DFT results

orthorhombic Co4PdNi (Amm2, orthorhombic)
functional: HISS
remark: doubtful: the run may have ended in a false, metastable or unconverged electronic or spin state
average DOS within approximately ±0.2 eV of the Fermi level: 0.209 states/eV per atom
spin polarisation in the vicinity of the Fermi level: -6.02 %
largest single-site spin moment (m_max): 2.253 μ_B

Ca3Mg2In3 (Immm)
functional: HSE12s
average DOS within approximately ±0.2 eV of the Fermi level: 0.352 states/eV per atom

monoclinic Pt2AuZn6 (C2/m, monoclinic)
functional: SG4
average DOS within approximately ±0.2 eV of the Fermi level: 0.261 states/eV per atom

orthorhombic V3C (Cmcm, orthorhombic)
functional: r²SCAN
average DOS within approximately ±0.2 eV of the Fermi level: 0.483 states/eV per atom

rhombohedral FeIr2Pd (R3m, rhombohedral)
functional: GGA-PBEsol
average DOS within approximately ±0.2 eV of the Fermi level: 1.117 states/eV per atom
mean Fermi velocity ⟨v_F⟩: 3.381 10⁵ m/s
spin polarisation in the vicinity of the Fermi level: 38.99 %
largest single-site spin moment (m_max): 1.873 μ_B

tetragonal Zr5Mo (110) (P4/mmm, tetragonal), film thickness 7.0 Å
functional: v2-sregTM
average DOS within approximately ±0.2 eV of the Fermi level: 1.542 states/eV per atom

Ti2As (I4/mmm), (001) surface, 7.0 Å film
functional: GGA-PBEsol
average DOS within approximately ±0.2 eV of the Fermi level: 1.291 states/eV per atom

Sc3GaO, (110)-oriented film, thickness ≈ 13 Å, indices referred to the ordered cell
functional: r²SCAN
average DOS within approximately ±0.2 eV of the Fermi level: 0.749 states/eV per atom